Calculated properties

thermal ALD of MoSi2 on Mo/Si-terminated tetragonal MoSi2(110) from MoF5, then SiH2I2, doses: 10 Pa for 2 s then 100 Pa for 10 s, with 5 s purges by a mean-field microkinetic model on rev-vdW-DF2 (worse than guessing on published processes) (remark: this model missed its lab check; growth from the precursor alone may be false; some by-products' volatility is assumed; by-products leave only because the model's crowding weakens their binding; a dose's limit may be the assumed depth at some temperatures) -> bottom of the ALD process temperature window, scan of 50–400 °C 75 °C, maximum ALD window temperature in a 50–400 °C scan 400 °C